DFT results

Crystal; Symmetry; Case; Method; Remark; Result
polar o-Hf0.5Zr0.5O2 with 3.12% of the cations replaced by Mg and 1.56% of the O sites left vacant as compensation; -; (001) film at 0% biaxial strain, one quasi-random Zr16Hf15MgO63 cell, uniform polarization reversal with the polar and spacer layers swapping roles; r2SCAN+rVV10; -; "mean travel of the anions relative to the cations 0.547 Å; effective charge of an anion over its travel -1.96 e"
C40 NbSi2; P6222, hexagonal; averaged over orientations, single crystal with fully diffuse surfaces; r2SCAN + a Boltzmann size-effect model; "not checked against measurements; its bulk resistivity comes from a calculation that missed its lab check"; "square-wire resistivity at 295 K (5 nm wide) 75.9 μΩ cm; square-wire resistivity at 295 K (10 nm wide) 54.6 μΩ cm; square-wire resistivity at 295 K (20 nm wide) 43.8 μΩ cm; square-wire resistivity at 295 K (50 nm wide) 37.4 μΩ cm"
adsorbed CO on the (111) surface of platinum; -; 1.29 nm² cell; harmonic free energies on optB88-vdW//rev-vdW-DF2; rough, and ignores reactions; "equilibrium coverage (200 °C, under 10 Pa of CO) 9.3 per nm²; equilibrium coverage (300 °C, under 10 Pa of CO) 7.0 per nm²; equilibrium coverage (400 °C, under 10 Pa of CO) 4.7 per nm²"
the reaction PFO* → PO* + F* on Rh(111); -; -; r2SCAN+rVV10//rev-vdW-DF2; "the same calculation in rev-vdW-DF2 missed its lab check; the slab's lower magnetic state isn't used"; activation barrier from the adsorbed reactant 0.98 eV
Si(100)-(2×1), with one OH and one H on each dimer, and every OH on the same side of the row; -; etch step (*Si)2(*SiH)Si(OH) + HF(g) + HF(g) → (*Si)2(*SiH)SiF + HF(g) + H2O(g) (HF replacing OH, with a second HF as the proton's relay), 1.18 nm² cell; r2SCAN+rVV10; "this method missed its lab check on barriers; a barrierless path may exist; a higher saddle may lie on the way; the saddle covers only a later part of the step; the saddle covers only part of the step"; reverse barrier (from the adsorbed products) 0.53 eV
amorphous multicomponent oxide with In, Ga and Zn cations in a mole ratio of 3:1:2; -; O atom (bonded to 3 In at 2.07 to 2.14 Å), defect-free, quenched sample 1; r2SCAN with semicore states; "such values missed their lab check; a learned potential made the glass"; quadrupole coupling C_Q of ¹⁷O 4.98 MHz
amorphous In-Ga oxide (In:Ga = 1:1); -; "Ga atom (bonded to 4 O; 3.77 Å from the defect) at interstitial H (charge -1; as a hydroxyl; nearest metals Ga at 2.3 Å, In at 2.5 Å, In at 2.8 Å, In at 3.1 Å and In at 3.4 Å)"; LAK on r2SCAN geometries; "such values missed their lab check; a learned potential made the glass; metals trap two of the electrons, and in HSE06 such forms are almost never as stable as charge +1; includes a lasting rearrangement of the glass"; quadrupole coupling C_Q of ⁷¹Ga 19.7 MHz
hydroxylated m-ZrO2(-111) surface (4.5 bridging OH/nm²); -; "reaction O-H* + Zr(NMe2)4 → O-Zr(NMe2)3* + HNMe2 (Zr(NMe2)4 = tetrakis(dimethylamido)zirconium) at a full inhibitor layer of bis(dimethylamino)dimethylsilane (bound by SiMe2(NMe2)2 + H* → SiC4H12N* + C2H7N; 2.3 per nm²), less one molecule per cell,, 1.33 nm² cell, gas at 10 Pa"; transition-state theory on r2SCAN+rVV10; "not checked against measurements; with estimated vibrations"; "Arrhenius activation energy of the reaction from the adsorbed state (250 °C) 0.44 eV; log10 of the prefactor of the reaction from the adsorbed state in s⁻¹ (250 °C) 13.1; log10 of the rate constant of the reaction from the adsorbed state in s⁻¹ (250 °C) 8.9; log10 of the reverse rate constant in s⁻¹ (250 °C) 8.0; log10 of the reaction probability per collision (250 °C) 0.0"